Computed values

Task: estimate the HSE06 result for a (001) slab of lanthanum iridium oxide LaIrO4 in P2_1/c (film thickness 3.7 Å) (remark: doubtful: this k-mesh is coarse for a metal).
Answer: CBM depth below vacuum 3.58 eV